Simulation summary

Ba4Hf2ZrTiO12 [I4mm], -1.5% uniaxial strain along [100], other dimensions held
functional: DFT (PBEsol)
remark: doubtful
directional harmonic mean hole mass ⟨1/m_h*⟩⁻¹: 1.236 m_0

ordered Ba0.5Sr0.5TiO3 [P4/mmm], biaxial ε_∥ = -2.4%, (100) plane
functional: DFT (PBE)
remark: doubtful
directional harmonic mean hole mass ⟨1/m_h*⟩⁻¹: 1.162 m_0

Sc3InAlN5 [Cm]
functional: DFT (PBE)
directional harmonic mean hole mass ⟨1/m_h*⟩⁻¹: 0.520 m_0

KAgGeS3 [P21]
functional: r2SCAN+D3(BJ)
remark: doubtful
directional harmonic mean hole mass ⟨1/m_h*⟩⁻¹: 2.032 m_0